Calculated properties

crystal  symmetry  system  theory  result  measured
tetragonal CsHg2Cl5  No. 140  -  DD-r²SCANH with spin-orbit coupling  excess of the least direct gap over the band gap by DD-r2SCANH 0.00 eV  -
monoclinic Sc2MoO6  No. 5  -  r²SCAN+rVV10  calculated band gap 2.68 eV  -
monoclinic NaAsS2  No. 15  -  DFT-r2SCAN  electronic permittivity 6.73  -
tetragonal NaLi2NbSe4  No. 121  -  r²SCAN+rVV10  formation energy -1.16 eV/atom  -
Mg2Zn2Ta2O9  P3c1  -  r²SCAN+rVV10  density 7.05 g/cm³; energy above competing phases 14 meV/atom; cohesive energy 6.04 eV/atom  -
orthorhombic IrSbSe  No. 31  -  r²SCAN with spin-orbit coupling  spin splitting at the conduction edge in r2SCAN 0.000 meV; spin splitting at the valence edge in r2SCAN 88 meV; Rashba coefficient of the conduction edge in r2SCAN 0.05 eV Å; valley splitting of the valence edge in r2SCAN 0.000 meV  -
monoclinic thallium(I) formate (TlHCO2)  No. 15  -  DFT-r2SCAN  formation energy -0.92 eV/atom  -
rhombohedral sodium hexafluoroarsenate(V) (NaAsF6)  No. 146  -  DFT-r2SCAN  volume 15.1 Å³/atom  -
trigonal PdTe3Se2  No. 164  -  r²SCAN+rVV10  density 7.17 g/cm³; energy above competing phases 114 meV/atom; cohesive energy 2.96 eV/atom; states at Fermi level 0.43 per eV per atom  -
orthorhombic thallium(I) thiocyanate (TlSCN)  No. 57  -  r²SCAN+rVV10  net magnetic moment 0.00 μB/atom  -
RbK2Au3P2  R-3m  -  DFT-HSE06  calculated band gap 1.74 eV  -
orthorhombic SrAuN  No. 62  -  r²SCAN+rVV10  volume 18.3 Å³/atom  -
tetragonal NaBr2  No. 139  -  r²SCAN+rVV10, from the optical spectrum  plasma energy of the free electrons 4.68 eV  -
NiHf2S4  Cm  temperature: 600, doping: 21  DFT-r2SCAN  two-signed Seebeck coefficient at 600 K 0 μV/K  -
orthorhombic K2WS4  No. 62  -  r²SCAN+rVV10  formation energy -1.14 eV/atom  -
rhombohedral Ca2SbI  No. 166  -  r²SCAN+rVV10  density 4.00 g/cm³; energy above competing phases 14 meV/atom; cohesive energy 3.65 eV/atom  -
tetragonal MgIn2Te  No. 139  -  DFT-PBEsol  density 5.78 g/cm³; states at Fermi level 0.57 per eV per atom  -
orthorhombic lithium perchlorate (LiClO4)  No. 62  -  DFT-r2SCAN  density 2.50 g/cm³; energy above competing phases 63 meV/atom; cohesive energy 3.02 eV/atom  density = 2.428 g/cm³ (orthorhombic)
tetragonal TaReS  No. 129  -  DFT-r2SCAN  formation energy -0.47 eV/atom  -
hexagonal CaTiN2  No. 194  -  r²SCAN+rVV10  calculated band gap 0.45 eV  -
tetragonal Li2Hg3PbBi4  No. 123  -  DFT-r2SCAN  volume 26.9 Å³/atom  -
AgAuO3  Cc  -  DFT-HSE06  calculated band gap 1.89 eV  -
rhombohedral CsK2Cu3As2  No. 166  -  r²SCAN+rVV10  calculated band gap 1.21 eV  -
hexagonal barium monoxide (BaO)  No. 194  gap: G0W0  the Bethe-Salpeter equation (on r²SCAN's bands)  binding energy of the lowest singlet exciton by the Bethe-Salpeter equation 0.383 eV; height of the first bright exciton above the lowest singlet 322 meV; separation of the lowest singlet from the first that isn't dark 322 meV; height of the lowest singlet exciton above the lowest triplet 36.2 meV  BaO (Fm-3m): exciton binding energy = 56 meV, or 0.056 eV